First-principles data

Formula; Symmetry; Case; Functional; Remark; Magnetic moment per atom [μ_B/atom]
YbMn2Sn2; I4/mmm; -; MS-B86bl; "not the ground state; 4f moments left out"; 1.57
FePdS2; #187; same cell size and shape as VPdS2; r²SCAN; -; 0.62
Mn7Pd9; #139; -; r²SCAN; -; 0.28
RhCo6; #12; -; GGA-PBEsol; -; 1.48
FePt6Pd; #25; -; HISS; -; 0.83
AgFeSnSe4; #74; biaxially strained by -1% in the (001) plane; HSE; -; 0.14
Ir4NiCu5; P3m1; -; HSE; -; 0.20
rubidium manganese trichloride (RbMnCl3); #127; moments aligned in the same direction; GGA-PBEsol; -; 1.00
MnRh5; Cmmm; -; LAK; doubtful; 0.29
Ta5Mn4Co; #123; -; OFR2; -; 0.16
InNiF6; #148; AFM stacking of FM (10-11) layers; HSE; -; 0.00
ErNiGa5; #123; -; r²SCAN; -; 0.37